PET-OMat-S (machine-learned potential) run on barium palladium germanide (BaPd2Ge) [P6_3/mmc] (remark: without LO-TO splitting) finished: highest zone-center phonon = 175 cm⁻¹
SevenNet-l3i5 (machine-learned potential) run on CaAlAsO [P6_3mc] (remark: without LO-TO splitting) finished: highest zone-center phonon = 702 cm⁻¹
PET-OMat-S (machine-learned potential) run on MoCo2Ni intermetallic [I-4m2] (remark: without LO-TO splitting) finished: highest zone-center phonon = 249 cm⁻¹
PBEsol run on sodium strontium arsenide (NaSrAs) [F-43m] (remark: without LO-TO splitting) finished: highest zone-center phonon = 161 cm⁻¹
EAM (force field) run on TaCoNiAl intermetallic [F-43m] (remark: without LO-TO splitting) finished: highest zone-center phonon = 275 cm⁻¹
PBEsol run on V6Ga2C [I4/mmm] (remark: without LO-TO splitting) finished: highest zone-center phonon = 763 cm⁻¹
MACE-MPA-0 (machine-learned potential) run on ScPtAgZn intermetallic [F-43m] (remark: without LO-TO splitting) finished: highest zone-center phonon = 202 cm⁻¹
PET-OMAD-S (machine-learned potential) run on CaLa4Au5 intermetallic [P4/mmm] (remark: without LO-TO splitting) finished: highest zone-center phonon = 175 cm⁻¹